ωB97X-D3(BJ) run on the gas-phase abstraction SiH(CH3)3 + Br → SiH(CH2)(CH3)2 + HBr finished: Br-H distance (new bond in the second product) = 1.42 Å, Br-H Mayer bond order (new bond in the second product) = 0.99, Hirshfeld charge on the Br in the second product = -0.10 e